Computed values

Calculations on a (100)-oriented La₅In₃ surface (No. 140) (t_film = 12.7 Å) with DFT-PBEsol yield a theoretical band gap of 0.00 eV.
With DFT-PBEsol, we obtain for a (100)-oriented Ca₂MgSe₃ surface (No. 71) (t_film = 4.0 Å) a theoretical smallest direct gap of 2.426 eV.
Calculations on substitutional Ca on the Sr site in Sr₂MgGa₃Al₄ (No. 21) (site fraction 1/6) with DFT-r2SCAN yield a lattice constant a of 6.199 Å, a lattice constant b of 6.199 Å, a lattice constant c of 11.30 Å, a mean distance from the doped site to its 16 nearest neighbours of 3.450 Å and a change in volume per atom of -0.933 %.
With DFT (LDA), we obtain for Y4Cd2MgZnAs4O4 (I-42m) (remark: doubtful: it includes the strain energy of another functional's geometry) an energy of mixing from Y2CdZnAs2O2 and Y2CdMgAs2O2 in the P-4m2 structure of 1.973 meV/atom.
With sX-LDA, we obtain for Pd2Ge (I4/mmm) a theoretical band gap of 0.00 eV.
With mBEEF, we obtain for a (100) thin film of Nb₂In₅ (around 10 angstroms thick, outermost indium swapped out for zinc) a work function of 4.13 eV.
With PBEsol+SOC, we obtain for Te substituting for Cl in Rb2GeCl4Br2 (I4/mmm) (1 in 16) (remark: doubtful: the moment doesn't fit the electron count, so bands are partly filled on this k-mesh) a net spin moment of the cell of 0.702 μB, a largest spin moment on one atom of 0.276 μB and a largest orbital moment on one atom, in size of 0.005 μB.
With DFT-r2SCAN, we obtain for substitutional P on the S site in CuAlSSe (No. 9) (site fraction 1/10) a substitution energy of 1.83 eV.
With SCAN0, we obtain for Ru substituting for Ir in NaBaIrH6 (F-43m) (1 in 4) a net spin moment of the cell of 1 μB and a largest spin moment on one atom of 0.949 μB.
Calculations on MgCd₂SSe₂ (No. 36) with DFT-PBEsol yield a volume of 26.2 Å³/atom.
With SCAN+rVV10, we obtain for substitutional Mg on the Si site (site 3 of 3) in 6H-SiC (site fraction 1/24) a net spin moment of the cell of 2 μB and a largest spin moment on one atom of 0.293 μB.
Calculations on a (110)-oriented RhNi₄ surface (No. 139) (t_film = 5.4 Å) with HSE12s (remark: doubtful: it includes the strain energy of another functional's geometry) yield a surface energy of 0.90 J/m2.
Calculations on ordered Cs₂AuAs₀.₅P₀.₅ (No. 38) with DFT (LDA) yield an energy of formation of -0.53 eV/atom.
Calculations on a neutral Al-on-Si antisite in RuAl₆Si₂ (No. 157) (27 atoms per supercell) with DFT-r2SCAN yield a mean outward shift of the defect site's first shell of neighbours of 0.041 Å and a largest shift of a host atom of 0.124 Å.
With PET-MAD-S 1.6 (machine-learned potential), we obtain for CuAg₃Hg₂Sn₂Te₈ (No. 5) a transverse speed of sound in a polycrystal of 1.379 km/s and an elastic Debye temperature of 144.1 K.
With DFT-HSE06, we obtain for a (110)-oriented Zr₂MoAu surface (No. 123) (t_film = 9.6 Å) a theoretical band gap of 0.00 eV.
With DFT-PBEsol, we obtain for substitutional Nb on the Hf site in a sheet of ordered Hf₀.₅Ti₀.₅S₂ (site fraction 1/6) (remark: doubtful) a work function of 5.57 eV.
Calculations on ZrCoNiIn (No. 216) with r²SCAN+rVV10 yield a density of states within about 0.4 eV of the Fermi level of 0.286 states/eV per atom, a spin polarisation near the Fermi level of 39.58 % and a largest spin moment on one atom of 1.597 μB.
With optB88-vdW, we obtain for substitutional Mo on the Nb site (6-fold site) in Nb₃B₂ (No. 127) (site fraction 1/18) a density of states within about 0.4 eV of the Fermi level of 0.311 states/eV per atom.
With DFT-HSE06, we obtain for substitutional Zn on the Cu site (4-fold site) in SrCu₇O₁₂ (No. 204) (site fraction 1/14) a density of states within about 0.4 eV of the Fermi level of 0.227 states/eV per atom.
With DFT-HSE06, we obtain for the (100) surface of Na2TlNbO4 (I-42m) (11.8 Å film) a theoretical smallest direct gap of 3.845 eV.
With HISS+SOC, we obtain for a neutral interstitial H atom in Be₁₂W (No. 139) (52 atoms per supercell) a density of states within about 0.4 eV of the Fermi level of 0.128 states/eV per atom.
Calculations on Mg₂Pd₃Sb (No. 12) with DFT-r2SCAN yield a volume of 16.6 Å³/atom.
Calculations on ordered Hf₀.₂₅Ti₀.₇₅S₂ (No. 166) with MACE-MPA-0 (machine-learned potential) (remark: doubtful: the cell and its end members may not have kept one structure) yield an energy of mixing from TiS2 and HfS2 in the Fd-3m structure of 3.185 meV/atom.
With PET-OMAD-S (machine-learned potential), we obtain for Ba₂As (No. 139) an energy of formation of -0.84 eV/atom.
With DFT-r2SCAN, we obtain for the neutral S vacancy (site 2 of 4) in Rb₂AgPS₄ (No. 2) (32-atom simulation cell, with respect to the elemental phases) a defect formation energy of 1.68 eV.
Calculations on Pt₄Cu₅Al (No. 2) with DFT-HSE06 yield a density of states within about 0.4 eV of the Fermi level of 0.237 states/eV per atom.
With DFT-PBEsol, we obtain for Ti₃WRu₂ (No. 123) a lowest optical phonon at the zone centre (negative if imaginary) of 101.4 cm⁻¹.
With DFT-PBEsol, we obtain for ordered W₀.₅Mo₀.₅Si₀.₅Ge₁.₅ (No. 8) an elastic Debye temperature of 533.3 K.
Calculations on substitutional Sn on the Bi site in Ba₂ScBiO₆ (No. 225) (site fraction 1/4) with DFT-HSE06 (remark: doubtful) yield a net spin moment of the cell of 1 μB.
With DFT-PBEsol, we obtain for N substituting for O in a sheet of CrOCl (12.5% N) a net spin moment of the cell of 23 μB and a largest spin moment on one atom of 2.799 μB.
With DD-RSH-CAM, we obtain for the neutral F self-interstitial in NaCaYF₆ (No. 143) (27 atoms per supercell) (remark: doubtful) a theoretical widest gap near the Fermi level of 9.106 eV.